When the reaction Hf(NMe2)4 → C8H23HfN4* + H* (by C-H scission, on the surface's metal atoms; Hf(NMe2)4 = tetrakis(dimethylamido)hafnium) on Mo(110) with a (2×1) overlayer of 0.5 ML O in threefold hollow sites (1.12 nm² cell) is calculated with RPBE//r2SCAN+rVV10 (remark: not checked against measurements; other bonds change too), the ΔE_rxn (separated reactants → adsorbed products, surface annealed) is 0.66 eV.
When oxygen vacancy (V_O) in amorphous indium gallium oxide with In:Ga = 3:1 (Fermi level at the conduction band minimum, against ½O2) is calculated with HSE06 (relaxed in HSE06) (remark: a learned potential made the glass; not checked against measurements), the standard deviation of the defect formation energy across sites (q = +2) is 0.57 eV.
We ran HSE06 on a carbon–vacancy defect pair (C(N)–v(N)) in beta-Si3N4 in P6_3/m, no. 176 (charge +1, spin 1/2, on the N site with 3 Si at a mean 1.74 Å and the N site with 3 Si at a mean 1.74 Å, about C1 symmetry, nucleus: N with 3 Si at 1.73 to 1.74 Å, 2.89 Å from the atom with the most spin) (remark: this charge is never the stable one) and found that its p-projected spin magnetization within the atom's PAW sphere is 0.013 electrons.
When a shorted capacitor of polar (Pca21) Hf0.5Zr0.5O2 (001) between Mo(110) electrodes (8 cation planes thick, ordered alloy, bcc Mo strained to fit the film, abrupt single-domain model, polarization counted from cubic fluorite, with 1/2 O added for each outermost cation at its top interface, polarized away from the top interface) is calculated with RPBE on r2SCAN+rVV10 geometries (remark: not checked against measurements), the normal component of the electric field within the film (negative if directed against the polarisation) is -0.1 MV/cm.